DFT results

Crystal & Space group & Method & Result \\
\hline
Sm(IO$_3$)$_3$·2H$_2$O & P-1 & r²SCAN+rVV10 & shear modulus μ 19.3 GPa; Young modulus 48.2 GPa; Poisson coefficient 0.25; crystallographic density D$_x$ 4.96 g cm⁻³; modulus of hydrostatic compression 30.0 GPa; A$_U$ 1.2 \\
K2TlTiBr6 & P-1 & r²SCAN+U+rVV10 & potassium electric field gradient (V$_{zz}$) 0.95 ×10²¹ V/m²; EFG asymmetry parameter η at the K site 0.22; magnitude of the K quadrupole coupling constant 1.38 MHz; position of the highest-frequency peak in the potassium NQR spectrum 0.695 MHz; thallium electric field gradient (V$_{zz}$) 5.79 ×10²¹ V/m²; EFG asymmetry parameter η at the Tl site 0.16 \\